Simulation summary

* rhombohedral K<sub>3</sub>Cu<sub>3</sub>P<sub>2</sub> in R-3m: PBEsol+D3(BJ) formation energy per atom -0.29 eV per atom
* tetragonal RbCsCaH<sub>4</sub> in I4mm: RPA@r²SCAN formation energy per atom -0.44 eV per atom
* CaRh2 in Fd-3m: LDA formation energy per atom -0.41 eV per atom
* trigonal SrCdSbH in P3m1: GGA-PBEsol formation energy per atom -0.56 eV per atom
* trigonal CsAlMo<sub>2</sub>O<sub>8</sub> (cesium aluminum molybdate) in P-3m1: GGA-PBEsol formation energy per atom -2.32 eV per atom
* tetragonal AgSc<sub>2</sub>AsSe<sub>2</sub> in I-4m2: r²SCAN+SOC formation energy per atom -1.13 eV per atom
* Mg2GeO4 in Imma: GGA-PBEsol formation energy per atom -2.42 eV per atom
* TaMo2SiC4 in P3m1: LAK formation energy per atom 0.07 eV per atom
* tetragonal Mg<sub>4</sub>AuAl in I422: BLYP+SOC formation energy per atom -0.33 eV per atom
* orthorhombic Sn<sub>2</sub>H<sub>3</sub>Br in Cmcm: rVV10 formation energy per atom -0.05 eV per atom
* tetragonal AgCuCdPbSe<sub>4</sub> in I-4: r²SCAN+SOC (remark: doubtful: it includes the strain energy of another functional's geometry) formation energy per atom -0.35 eV per atom
* LiSr2NTe in P4/mmm: GGA-PBEsol formation energy per atom -1.05 eV per atom